Formula & Symmetry & Case & Method & Remark & Result \\
\hline
triclinic Ba$_{4}$Ge$_{5}$Si$_{3}$O$_{20}$ & P1 & - & derived from a search for surface states (r²SCAN) & a learned potential puts a cut that couldn't be used 0.34 J/m² lower & surface-to-bulk band gap ratio (semilocal DFT) 67 % \\
YTh3C4 & R-3m & (01-15) surface & DFT (r2SCAN) & - & γ$_{surf}$ 1.18 J/m2 \\
Mg4BeGa4 & C2/m & - & DFT (r2SCAN) & - & volume 18.1 Å³ per atom \\
triclinic La$_{8}$PdTa$_{6}$MoO$_{32}$ & P1 & - & r²SCANh & - & volume 13.5 Å³ per atom \\
orthorhombic Sn$_{2}$NF(110) slab & Pccm & - & r²SCAN+rVV10 & perhaps lowered by a distortion & γ$_{surf}$ 0.42 J/m2 \\
rock-salt MnN & Fm$\bar{3}$m & - & DFT (r2SCAN) & - & shear modulus G 131 GPa; E 323 GPa \\
YNi4Ru & Cmmm & - & DFT (r2SCAN) & - & volume 14.1 Å³ per atom \\
Ba7Ti4O15 & I4/mmm & - & hybrid DFT (HSE06) & - & computed smallest direct gap 3.32 eV \\